Simulation summary

electron-impact ion-pair formation from gas-phase IrF₆ giving IrF₅⁺ and F⁻ by ωB97M-V//ωB97X-D3(BJ) (remark: not checked against measurements) => minimum energy thermochemically required for the reaction at 0 K 11.79 eV
wz-AlN:Li,P with 8.33% Li and 8.33% P as percentages of all cation sites, no applied stress, one SQS realization with cell contents Al₄₀Li₄P₄N₄₈ by r2SCAN+rVV10 => cell volume per cation 20.62 Å³, c/a ratio 1.597, internal parameter u averaged over the cell 0.3854
amorphous Si₄O₅N₂ network, reaction Si-N + HF → Si-F + H-N of one molecule with one Si-N bond, at one 1.73 Å bond picked as typical, with the attacked Si bonded to 2 O and 2 N, and the leaving N to 3 Si at angles of 107° and 129° to the bond, before the molecule comes by r2SCAN+rVV10 (remark: a learned potential made the glass) => Bader charge on Si at the site of attack 3.18 e, partial charge (Bader) on the leaving N -2.31 e
amorphous multicomponent oxide with In, Ga and Zn cations in a mole ratio of 4:1:1, O atom (bonded to 3 In; 3.02 Å from the defect) at interstitial H (charge -1; as a hydroxyl; nearest metals In at 2.4 Å, Zn at 2.5 Å, In at 2.5 Å, In at 2.8 Å and In at 2.9 Å) by DFT-r2SCAN (remark: not checked against measurements; a learned potential made the glass; metals trap two of the electrons, and in HSE06 such forms are almost never as stable as charge +1; includes a lasting rearrangement of the glass; without the cell's charged background, about 0.2 eV higher per unit of positive charge; with the core hole its sign may differ) => initial-state ΔBE(O 1s) vs. the O mean in the defect-free film -0.11 eV, initial-state O 1s core-level binding energy shift relative to the same atom in the defect-free structure 0.06 eV
clean C54-TiSi₂(001) slab, Si atom (in SiH3; bonded to 3 H, and to 2 Si and 2 Ti of the surface) of reacted Si2H6 (split into 2 × SiH3 (on Si and Ti)), surface concentration Γ = 0.64 nm⁻² by r2SCAN ΔSCF on r2SCAN+rVV10 geometries (remark: its lab check passed, but had no case like this; the thin slab distorts; the surface is metastable, as it has a lower form; other products may be lower) => Fermi-referenced Si 2p3/2 XPS binding energy calibrated to a single measured peak 100.17 eV, Si 2p3/2 binding energy shift relative to the substrate peak 1.19 eV, initial-state contribution to the Si 2p3/2 core-level shift relative to the substrate peak 0.78 eV, Si 2p3/2 XPS shift due to final-state effects, measured from the substrate's own peak 0.41 eV
gaseous GeMe3(OtBu) by PBE0-D3(BJ) => electric dipole moment 1.26 D, HOMO energy level -7.15 eV, calculated H-L gap 6.85 eV, ZPE 619.5 kJ mol⁻¹, S⦵(298 K) 490 J/(mol K), harmonic wavenumber of the strongest infrared band 838 1/cm
O₂ adsorbed on hydroxylated hexagonal La₂O₃(0001) with 10.0 OH per nm², intact molecule, surface coverage 0.83 nm^-2 by RPBE-D3//r2SCAN+rVV10 (remark: not checked against measurements; one of several forms of this termination; the surface is metastable, as it has a lower form) => electronic adsorption energy ΔE_ads, exothermic negative -0.12 eV
bcc Ta Σ19[11̄0](331) STGB by DFT-r2SCAN (remark: may depend on the cell's size) => r_max of interstitial sites (site centre to nearest nucleus) 2.21 Å